Simulation summary

Task: estimate the ωB97M-V/SMD//B3LYP-D4 with no outer waters result for [Hf(C3H2O4)(OH)2(H2O)3] in aqueous solution (distorted pentagonal bipyramidal, singlet, ligand bound by 2 carboxyl O; ligand, in any protonation state: malonate).
Answer: HOMO level -10.036 eV, orbital energy of the possibly diffuse LUMO 0.566 eV, gas-to-solution transfer energy (continuum solvent model) -272.9 kJ mol⁻¹ and molecular electric dipole moment 22.39 D

Q: What does ωB97M-V/SMD//B3LYP-D4 with no outer waters give for [Bi(OH)3] in aqueous solution (trigonal-pyramidal geometry, singlet state)?
A: The HOMO level is -10.243 eV, the orbital energy of the possibly diffuse LUMO is 0.793 eV, the gas-to-solution transfer energy (continuum solvent model) is -132.1 kJ mol⁻¹ and the molecular electric dipole moment is 7.88 D.